Crystal	Space group	Case	Theory	Remark	Result
W2MoSe3Te3	-	2D form	r2SCAN meta-GGA	doubtful: the cell and its end members may not have kept one structure	E_mix (reference: WSeTe and MoSeTe sheets of the same type) -1.974 meV per atom
Ga8Se5S3	P3m1	neutral Ga vacancy (site 1 of 8), 48-atom cell	PBE+D3(BJ)	-	calculated largest Eg near the Fermi energy 0.923 eV; calculated HOMO-LUMO gap 0.000 eV
Al5P2As3(11-20) slab	R3m	slab thickness = 4.0 Å	GGA-PBE	-	electron affinity (EA) 3.72 eV
Hg2SeTe(11-20) slab	R3m	slab thickness = 9.1 Å	GGA-PBE	-	electron affinity (EA) 4.53 eV
cubic Ag2O	Pn-3m	(111) surface, 10.9 Å film	PET-OMat-S (machine-learned potential)	-	surface energy γ 0.47 J m-2
In4AsP3	Cm	-	GGA-PBE	-	mixing energy relative to InP and InAs in the P63mc structure 5.326 meV per atom
InAlAg2O4	P-31m	-	MACE-MPA-0 (machine-learned potential)	-	V/N 13.3 Å3/atom
delafossite CuInO2	R-3m	(10-10) surface, 5.7 Å film	DFT-LDA	-	electron work function 5.89 eV